Computed values

HfTiMoCu in P4mm was studied in MACE-MPA-0 (machine-learned potential), where its elastic constant C44 equals 43.85 GPa, its Poisson's ratio (Hill average) equals 0.324, its longitudinal speed of sound in a polycrystal equals 4.485 km/s, its transverse speed of sound in a polycrystal equals 2.288 km/s and its elastic Debye temperature equals 299.5 K. tetragonal sodium thallium chloride (NaTlCl₄) in I4₁/a, No. 88 was studied in PET-OMAD-S (machine-learned potential), where its elastic constant C44 equals 1.88 GPa, its highest zone-centre vibration of the computed cell equals 278.3 cm⁻¹, its Poisson's ratio (Hill average) equals 0.399, its longitudinal speed of sound in a polycrystal equals 2.371 km/s, its transverse speed of sound in a polycrystal equals 0.972 km/s and its elastic Debye temperature equals 110.2 K. Zn5SSe3Te in R3m was studied in MACE-MPA-0 (machine-learned potential), where its elastic constant C44 equals 20.55 GPa, its Poisson's ratio (Hill average) equals 0.306, its longitudinal speed of sound in a polycrystal equals 4.155 km/s, its transverse speed of sound in a polycrystal equals 2.197 km/s and its elastic Debye temperature equals 253.0 K. trigonal Pt-Zn compound Pt₇Zn₂ in P3̄1m, No. 162 was studied in PET-OMAD-S (machine-learned potential), where its elastic constant C44 equals 48.46 GPa, its highest zone-centre vibration of the computed cell equals 199.1 cm⁻¹, its Poisson's ratio (Hill average) equals 0.364, its longitudinal speed of sound in a polycrystal equals 4.119 km/s, its transverse speed of sound in a polycrystal equals 1.905 km/s and its elastic Debye temperature equals 261.3 K. Within SevenNet-0 (machine-learned potential), NaAlPb2O6 in R3 is found to have an elastic constant C44 of 46.42 GPa, a Poisson's ratio (Hill average) of 0.278, a longitudinal speed of sound in a polycrystal of 4.625 km/s, a transverse speed of sound in a polycrystal of 2.563 km/s and an elastic Debye temperature of 363.4 K. Within PET-OMat-S (machine-learned potential), Sc4PdCu2Ga in R-3m is found to have an elastic constant C44 of 35.06 GPa, a Poisson's ratio (Hill average) of 0.315, a longitudinal speed of sound in a polycrystal of 5.026 km/s, a transverse speed of sound in a polycrystal of 2.613 km/s and an elastic Debye temperature of 332.5 K. rhombohedral silver chromium telluride (AgCrTe₂) in R3̄m, No. 166 was studied in MACE-MPA-0 (machine-learned potential), where its elastic constant C44 equals 6.14 GPa and its Poisson's ratio (Hill average) equals 0.357. Within PET-MAD-S 1.6 (machine-learned potential), tetragonal Hf-Pd-Cu compound Hf₂PdCu in P4/mmm, No. 123 is found to have an elastic constant C44 of 48.64 GPa, a Poisson's ratio (Hill average) of 0.410, a longitudinal speed of sound in a polycrystal of 3.679 km/s, a transverse speed of sound in a polycrystal of 1.435 km/s and an elastic Debye temperature of 187.0 K. cubic Zr-Sc-Co-Al compound Zr₃ScCo₈Al₄ in Pm3̄m, No. 221 was studied in r2SCAN, where its elastic constant C44 equals 83.78 GPa, its largest spin moment on one atom equals 0.902 μB, its energy of mixing from ZrCo2Al and ScCo2Al in the Pm-3m structure equals -23.55 meV/atom, its Poisson's ratio (Hill average) equals 0.272, its longitudinal speed of sound in a polycrystal equals 6.159 km/s and its transverse speed of sound in a polycrystal equals 3.449 km/s. Within r2SCAN, rhombohedral K₂BeGeCl₆ in R3, No. 146 is found to have an elastic constant C44 of 4.43 GPa, a Poisson's ratio (Hill average) of 0.353, a longitudinal speed of sound in a polycrystal of 2.574 km/s, a transverse speed of sound in a polycrystal of 1.226 km/s and an elastic Debye temperature of 131.7 K. tetragonal Mg-W-Rh compound Mg₃WRh₄ in I4/mmm, No. 139 was studied in MACE-MPA-0 (machine-learned potential), where its elastic constant C44 equals 82.23 GPa, its Poisson's ratio (Hill average) equals 0.308, its longitudinal speed of sound in a polycrystal equals 4.968 km/s, its transverse speed of sound in a polycrystal equals 2.618 km/s and its elastic Debye temperature equals 354.3 K. Within PET-OMat-S (machine-learned potential), Hf2WPt in Cmmm is found to have an elastic constant C44 of 66.42 GPa, a Poisson's ratio (Hill average) of 0.342, a longitudinal speed of sound in a polycrystal of 3.962 km/s, a transverse speed of sound in a polycrystal of 1.943 km/s and an elastic Debye temperature of 246.5 K. 2H-BaNiO3 in P63/mmc was studied in PBEsol, where its elastic constant C44 equals 0.42 GPa and its Poisson's ratio (Hill average) equals 0.400. tetragonal yttrium nickel oxide (Y₂Ni₂O₅) in P4₂/m, No. 84 was studied in PET-MAD-S 1.6 (machine-learned potential), where its elastic constant C44 equals 47.89 GPa, its highest zone-centre vibration of the computed cell equals 644.3 cm⁻¹, its Poisson's ratio (Hill average) equals 0.318, its longitudinal speed of sound in a polycrystal equals 6.554 km/s, its transverse speed of sound in a polycrystal equals 3.389 km/s and its elastic Debye temperature equals 501.8 K. Within EAM (force field), Ta5Fe in P4/mmm is found to have an elastic constant C44 of 77.10 GPa, a Poisson's ratio (Hill average) of 0.345, a longitudinal speed of sound in a polycrystal of 3.977 km/s, a transverse speed of sound in a polycrystal of 1.933 km/s and an elastic Debye temperature of 253.2 K. Within SevenNet-0 (machine-learned potential), tetragonal Mn-Fe-Pd-Ni compound MnFe₄PdNi₄ in P4mm, No. 99 is found to have an elastic constant C44 of 83.10 GPa and a Poisson's ratio (Hill average) of 0.356.